{"compound": "a-Si:H (10% H, H12Si108 cell)", "system": "reaction Si-Si + H2S → Si-SH + H-Si of one molecule with one Si-Si bond, at one 2.35 Å bond picked for a low transition state, with the attacked Si bonded to 4 Si, and the leaving Si to 4 Si at angles of 99°, 104° and 119° to the bond, with the molecule beside it, before it reacts", "method": "r2SCAN+rVV10", "remark": "a learned potential made the glass", "distance from the attacked Si to the leaving Si [Å]": 2.35, "distance from the attacked Si to the molecule's S [Å]": 2.41, "distance from the molecule's S to the transferred H [Å]": 1.36, "distance from the leaving Si to the transferred H [Å]": 3.18}